- ZnAu4Pd (C2/m, #12): r2SCAN average Bader volume per Pd atom 15.5 Å3, average Bader volume per Au atom 18.0 Å3, average Bader volume per Zn atom 11.4 Å3
- Al2IrCoFe2Hf2 (P-4m2, #115): r2SCAN average Bader volume per Hf atom 12.1 Å3, average Bader volume per Fe atom 15.5 Å3, average Bader volume per Co atom 17.6 Å3, average Bader volume per Ir atom 25.1 Å3, average Bader volume per Al atom 6.8 Å3
- C28H20Br2HgN8O2 (P-1, #2): r2SCAN+rVV10 average Bader volume per Hg atom 20.5 Å3, average Bader volume per C atom 9.5 Å3, average Bader volume per O atom 17.8 Å3, average Bader volume per N atom 14.9 Å3, average Bader volume per H atom 5.9 Å3, average Bader volume per Br atom 37.2 Å3
- PdPtIn2 (P4/mmm): r2SCAN average Bader volume per Pd atom 18.2 Å3, average Bader volume per Pt atom 21.1 Å3, average Bader volume per In atom 15.4 Å3